DFT results

compound; symmetry; functional; remark; formation energy [eV per atom]
Mg4Te3Se; Amm2; PET-OMAD-S (machine-learned potential); -; -0.88
HfTiSi; Ima2; BEEF-vdW; -; -0.67
SrMgAsI; R-3m; LDA; doubtful: it includes the strain energy of another functional's geometry; -1.38
Ge5S2Te3; Cm; PBEsol+SOC; doubtful: it includes the strain energy of another functional's geometry; -0.13
Zr2Zn2GaAl; P-6m2; r²SCAN; -; -0.53
BaZn2SiGe; Imm2; PET-MAD-S 1.6 (machine-learned potential); -; -0.31
Mg2CuInS4; I-42m; LDA; doubtful: it includes the strain energy of another functional's geometry; -1.03
L12 Ag3Mg; Pm-3m; PET-OMAD-S (machine-learned potential); -; -0.16
ZrWSi; Fmmm; r²SCAN; -; -0.45
BaAu2SnTe4; I222; rSCAN; doubtful: it includes the strain energy of another functional's geometry; -0.63
half-Heusler HfIrAs; -; WC; -; -0.88
BaNiSnSb; Cmcm; LDA; doubtful: it includes the strain energy of another functional's geometry; -0.63
Ta6GeSi2; P-62m; HSE; -; -0.42
Ta3Ir2In3; P-62m; HSE; doubtful: it includes the strain energy of another functional's geometry; -0.30
SrCaO2; I41/amd; RPA@r²SCAN; -; -3.11
Pb2Sn3HgS6; Cm; r²SCAN+SOC; doubtful: it includes the strain energy of another functional's geometry; -0.42
Sc2Si3Ge; R-3m; r²SCAN; -; -0.22
AgInSnTeSe3; P1; optB88-vdW; doubtful: it includes the strain energy of another functional's geometry; -0.31
Ge3Ga3Sb3SeS2; P31m; r²SCAN+D3(BJ)-ATM; -; -0.29
Ge3Sn5; P-43m; MS2; doubtful: it includes the strain energy of another functional's geometry; 0.04
Zr2SiAsTe2; P-4m2; r²SCAN+D3(BJ); -; -0.99
Au4Ag2ZnCd; I4/mmm; rev-vdW-DF2; doubtful: it includes the strain energy of another functional's geometry; -0.11
La3YIn4S12; Pm; r²SCAN; -; -1.63
Ti2RhZn; Fm-3m; BLYP; doubtful: it includes the strain energy of another functional's geometry; -0.40
CdSiAsP; I2_12_12_1; r²SCAN+rVV10; doubtful: it includes the strain energy of another functional's geometry; -0.22
YNiSi2; R-3m; HSE; -; -0.85
YCuSi; P-6m2; RPA@r²SCAN; doubtful: it includes the strain energy of another functional's geometry; -0.67
Hf3Bi; Pm-3n; r²SCAN; -; -0.05
In2ZnGeN4; Pm; GGA-PBEsol; -; -0.04
V2Ni4Al3Ga3; I4/mmm; BEEF-vdW; -; -0.41
WMoVC3; P-6; r²SCAN; -; -0.20
Sn6SiC; P3m1; optB88-vdW; -; 0.52